CaF7Ta (Imma) by hybrid DFT (HSE06) → computed band-gap energy 7.0 eV